Calculations on Ti3Cu4Ge2 (P-62m) with LDA yield an E_f of -0.40 eV/atom.
With PET-OMAD-S (machine-learned potential), we obtain for RhCuAl6 (Fm-3m) a bulk modulus B0 of 126 GPa.
With r2SCAN+rVV10, we obtain for Lu7InO12 (Pm) a CBM effective mass of 0.63 m_e.
With PBEsol, we obtain for Cs2CaMgSb2 (P-4m2) a volume of 38.3 A^3/atom.